DFT results

* hexagonal KNbS2 (P-6m2, no. 187): DFT (PBEsol) stiffness matrix element C13 34.68 GPa, stiffness matrix element C33 165.6 GPa, stiffness matrix element C44 43.88 GPa, Poisson's ratio (Voigt–Reuss–Hill average) 0.239, polycrystalline longitudinal sound velocity 5.869 km s⁻¹, speed of sound (shear waves, polycrystal) 3.438 km s⁻¹
* tetragonal TaRuCoAl (P4mm, no. 99): DFT (PBEsol) stiffness matrix element C13 147.1 GPa, stiffness matrix element C33 394.6 GPa, stiffness matrix element C44 89.06 GPa, direction-averaged Drude plasma frequency 3.682 eV, in-plane Drude plasma frequency 4.282 eV, orientation-averaged ρλ product 13.65 10⁻¹⁶ Ω m²
* tetragonal Mo2RhNi (P4/mmm, no. 123): DFT (PBEsol) stiffness matrix element C13 216.6 GPa, stiffness matrix element C33 410.7 GPa, stiffness matrix element C44 171.0 GPa, direction-averaged Drude plasma frequency 5.992 eV, in-plane Drude plasma frequency 6.364 eV, intraband plasma frequency ω_p (E ∥ c) 5.166 eV
* AuCuCoSn (P3m1): DFT (PBEsol) stiffness matrix element C13 90.89 GPa, stiffness matrix element C33 184.8 GPa, stiffness matrix element C44 36.94 GPa, direction-averaged Drude plasma frequency 3.948 eV, in-plane Drude plasma frequency 4.143 eV, intraband plasma frequency ω_p (E ∥ c) 3.526 eV
* tetragonal Ca2SeF2 (I4/mmm, no. 139): DFT-LDA stiffness matrix element C13 38.11 GPa, stiffness matrix element C33 133.6 GPa, stiffness matrix element C44 21.59 GPa, Poisson's ratio (Voigt–Reuss–Hill average) 0.294, polycrystalline longitudinal sound velocity 5.474 km s⁻¹, speed of sound (shear waves, polycrystal) 2.955 km s⁻¹
* trigonal Ba2SrO3 (P-3m1, no. 164): DFT (PBEsol) stiffness matrix element C13 55.94 GPa, stiffness matrix element C33 139.0 GPa, stiffness matrix element C44 46.02 GPa, Poisson's ratio (Voigt–Reuss–Hill average) 0.278, polycrystalline longitudinal sound velocity 4.860 km s⁻¹, speed of sound (shear waves, polycrystal) 2.694 km s⁻¹
* tetragonal ZrTi2Ru (P4mm, no. 99): DFT (PBEsol) stiffness matrix element C13 106.6 GPa, stiffness matrix element C33 187.7 GPa, stiffness matrix element C44 63.37 GPa, direction-averaged Drude plasma frequency 4.361 eV, in-plane Drude plasma frequency 4.697 eV, intraband plasma frequency ω_p (E ∥ c) 3.597 eV
* Sr2TeF2 (I4/mmm): DFT (PBEsol) stiffness matrix element C13 31.44 GPa, stiffness matrix element C33 81.25 GPa, stiffness matrix element C44 22.19 GPa, Poisson's ratio (Voigt–Reuss–Hill average) 0.278, polycrystalline longitudinal sound velocity 4.107 km s⁻¹, speed of sound (shear waves, polycrystal) 2.277 km s⁻¹
* hexagonal LuCuO2 (P6_3/mmc, no. 194): DFT (PBEsol) stiffness matrix element C13 103.1 GPa, stiffness matrix element C33 320.2 GPa, stiffness matrix element C44 14.44 GPa, Poisson's ratio (Voigt–Reuss–Hill average) 0.372
* tetragonal ScZrIn (I4mm, no. 107): DFT (PBEsol) stiffness matrix element C13 78.04 GPa, stiffness matrix element C33 99.36 GPa, stiffness matrix element C44 85.03 GPa, Poisson's ratio (Voigt–Reuss–Hill average) 0.296, polycrystalline longitudinal sound velocity 4.709 km s⁻¹, speed of sound (shear waves, polycrystal) 2.535 km s⁻¹
* rhombohedral ordered Cd0.75Zn0.25Se0.25Te0.75 (R3m, no. 160): DFT (PBEsol) stiffness matrix element C13 30.62 GPa, stiffness matrix element C33 78.51 GPa, stiffness matrix element C44 13.54 GPa, Poisson's ratio (Voigt–Reuss–Hill average) 0.342, polycrystalline longitudinal sound velocity 3.390 km s⁻¹, speed of sound (shear waves, polycrystal) 1.662 km s⁻¹
* CoNiCd2 (P4/mmm): DFT (PBEsol) stiffness matrix element C13 129.9 GPa, stiffness matrix element C33 167.3 GPa, stiffness matrix element C44 100.7 GPa, Poisson's ratio (Voigt–Reuss–Hill average) 0.330, polycrystalline longitudinal sound velocity 4.655 km s⁻¹, speed of sound (shear waves, polycrystal) 2.344 km s⁻¹